quartz (O2Si) in P3_221, C_{Si}-Al_{Si}, charge 0, spin 1/2, about C1 symmetry, nucleus: O with 1 Si at 1.66 Å, with the most spin
functional: PBEsol on HSE06 geometries
isotropic hyperfine interaction with the oxygen-17 nucleus: -21.2 MHz
oxygen-17 anisotropic hyperfine constant b, defined by A∥ = a + 2b: -119 MHz
¹⁷O quadrupole coupling constant: -13.6 MHz
site spin magnetisation (Voronoi-cell integration): 0.824 electrons

baddeleyite-type HfO2, F_{i}-F_{O}, charge +1, spin 1/2, on the O site with 3 Hf at a mean 2.08 Å, about C1 symmetry, nucleus: O with 1 F at 2.13 Å, 3 Hf at 2.16 to 2.22 Å and 1 O at 2.22 Å, with the most spin
functional: DD-PBE0 on HSE06 geometries
remark: a lower, rearranged state exists
isotropic hyperfine interaction with the oxygen-17 nucleus: -63.0 MHz
oxygen-17 anisotropic hyperfine constant b, defined by A∥ = a + 2b: -112 MHz
¹⁷O quadrupole coupling constant: -11.1 MHz
site spin magnetisation (Voronoi-cell integration): 0.696 electrons

alpha-Al2O3 in R-3c, La_{Al}, charge +2, spin 1, about C1 symmetry, nucleus: O with 3 Al at 1.87 to 1.95 Å, 1 O at 2.12 Å and 1 La at 2.22 Å, 2.12 Å from the atom with the most spin
functional: r²SCAN on HSE06 geometries
remark: in a test radical the isotropic part was over 25% off the all-electron value
isotropic hyperfine interaction with the oxygen-17 nucleus: -38.5 MHz
oxygen-17 anisotropic hyperfine constant b, defined by A∥ = a + 2b: -26.7 MHz

ordered Hf0.5Zr0.5O2 in Pc, O_{i}, polar orthorhombic phase, Hf and Zr in alternate (001) planes, charge +1, spin 1/2, about C1 symmetry, nucleus: O with 2 Hf at 2.06 to 2.10 Å and 1 Zr at 2.19 Å, 3.4 Å from the atom with the most spin
functional: HSE06
remark: this charge is never the stable one
isotropic hyperfine interaction with the oxygen-17 nucleus: -4.63 MHz
oxygen-17 anisotropic hyperfine constant b, defined by A∥ = a + 2b: -3.94 MHz
¹⁷O quadrupole coupling constant: 1.77 MHz
EFG asymmetry parameter η: 0.66
site spin magnetisation (Voronoi-cell integration): 0.022 electrons
s-projected spin magnetization within the atom's PAW sphere: 0.001 electrons

monoclinic Ga2O3, As_{O}, charge +2, spin 1/2, on the O site with 3 Ga at a mean 1.91 Å, about C1 symmetry, nucleus: O with 4 Ga at 1.89 to 2.14 Å, 3.03 Å from the atom with the most spin
functional: DD-PBE0 on HSE06 geometries
remark: this charge is never the stable one
isotropic hyperfine interaction with the oxygen-17 nucleus: -16.6 MHz
oxygen-17 anisotropic hyperfine constant b, defined by A∥ = a + 2b: -5.49 MHz
¹⁷O quadrupole coupling constant: -2.67 MHz
site spin magnetisation (Voronoi-cell integration): 0.035 electrons

GaInO4Zn in P2/m, Vac_{In}-N_{O}, Ga and Zn ordered in rows, charge 0, spin 1, on the In site with 6 O at a mean 2.19 Å and the O site with 1 Ga and 3 In at a mean 2.15 Å, about C1 symmetry, nucleus: O with 1 N at 1.23 Å, part of the defect, 1.23 Å from the atom with the most spin
functional: PBEsol on HSE06 geometries
isotropic hyperfine interaction with the oxygen-17 nucleus: -13.4 MHz
oxygen-17 anisotropic hyperfine constant b, defined by A∥ = a + 2b: 35.3 MHz
¹⁷O quadrupole coupling constant: -5.55 MHz
site spin magnetisation (Voronoi-cell integration): 0.794 electrons